Within r2SCAN+rVV10//rev-vdW-DF2, Mo(N(CH3)2)4 adsorbed on Mo(110) precovered with 14.3 Si per nm² (1.75 nm² cell) (remark: the same calculation in rev-vdW-DF2 missed its lab check on clean surfaces; includes a transfer of charge that depends on the cell, and is probably overstated) is found to have a ΔE$_{ads}$ (negative for stable adsorption) of -1.54 eV.
PH$_{3}$ adsorbate on bixbyite In$_{2}$O$_{3}$(111) bearing 3.4 bridging F per nm² from fluorination (coverage 0.56 per nm², intact) was studied in r2SCAN+rVV10 (remark: not checked against measurements), where its binding energy to the surface (negative if bound) equals -0.85 eV.
Within ωB97M-V//r2SCAN+rVV10, CoCp(CO)2 adsorbed on β-Si3N4(0001) with 6.0 NH2 and 6.0 NH per nm² (coverage 0.67 per nm², intact) (remark: not checked against measurements) is found to have a binding energy to the surface (negative if bound) of -0.57 eV.
Within r2SCAN+rVV10//rev-vdW-DF2, HCl adsorbed on Si-terminated CoSi2(111) precovered with 8.1 Cl per nm² (1.12 nm² cell) (remark: the same calculation in rev-vdW-DF2 missed its lab check on clean surfaces; the surface itself rearranges) is found to have a ΔE$_{ads}$ (negative for stable adsorption) of -0.16 eV and an adsorption energy difference from the bare surface (positive if weaker) of 0.06 eV.
Ni(CO)$_{4}$ bound to hydroxylated α-Al$_{2}$O$_{3}$(0001), areal density of bridging OH 15.3/nm² (coverage 0.73 per nm², intact) was studied in ωB97M-V//r2SCAN+rVV10 (remark: not checked against measurements), where its binding energy to the surface (negative if bound) equals -0.54 eV.
CH$_{3}$NCH$_{2}$ adsorbed on the (131) surface of C54-phase TiSi$_{2}$ with mixed Si/Ti termination (lattice parameters a < b < c) was studied in rev-vdW-DF2 (remark: this method missed its lab check), where its ΔE$_{ads}$ (negative for stable adsorption) equals -2.22 eV and its formation energy w.r.t. CH$_{4}$(g) + NH$_{3}$(g) + H$_{2}$(g) equals 0.89 eV.
HCl adsorbed on hydroxylated β-Ga2O3(010), with 5.8 terminal OH and 5.8 bridging OH per nm² (coverage 0.73 per nm², intact) was studied in r2SCAN+rVV10 (remark: not checked against measurements; at best metastable, as a reacted form is lower in r2SCAN+rVV10), where its binding energy to the surface (negative if bound) equals -0.54 eV.
H$_{2}$O on α-cristobalite SiO$_{2}$(101) with 4.9 single silanols per nm² (coverage 0.61 per nm², intact) was studied in rev-vdW-DF2//r2SCAN+rVV10 (remark: the same calculation in r2SCAN+rVV10 missed its lab check), where its binding energy to the surface (negative if bound) equals -0.69 eV.
Within vdW-DF2, aniline adsorbed on W(110), with half a layer of O in threefold hollows (2×1) (coverage 0.88 per nm², intact) (remark: not checked against measurements) is found to have a binding energy to the surface (negative if bound) of -0.98 eV.
CpH adsorbed on Si-terminated NiSi2(111) was studied in optB88-vdW//rev-vdW-DF2 (remark: the same calculation in rev-vdW-DF2 missed its lab check), where its ΔE$_{ads}$ (negative for stable adsorption) equals -1.48 eV and its energy of formation from CH$_{4}$(g) and H$_{2}$(g) equals 4.49 eV.
Within ωB97M-V//r2SCAN+rVV10, AlCl3 adsorbed on 4H-SiC(000-1), with one H on each top C atom (coverage 1.02 per nm², intact) (remark: not checked against measurements; counts from the monomer, though the vapour can be largely dimers) is found to have a binding energy to the surface (negative if bound) of -0.52 eV.
Within optB88-vdW//rev-vdW-DF2, SiI$_{2}$(CH$_{3}$)$_{2}$* on Cu(111) (remark: the same calculation in rev-vdW-DF2 missed its lab check) is found to have a ΔE$_{ads}$ (negative for stable adsorption) of -0.85 eV and a ΔE$_{f}$ [CH$_{4}$(g)/SiH$_{4}$(g)/HI(g)/H$_{2}$(g) reference] of -2.03 eV.